Calculated properties

Compound; Symmetry; Case; Functional; Average DOS within approximately ±0.2 eV of the Fermi level [states/eV per atom]
WPt5; P4/mmm, tetragonal; at 8 GPa; OFR2; 1.141